Simulation summary

SnPb3S2Se2, two-dimensional crystal by LDA (remark: doubtful) => enthalpy of mixing from the two-dimensional end members Sn2SSe and Pb2SSe of the same structure type 6.126 meV/atom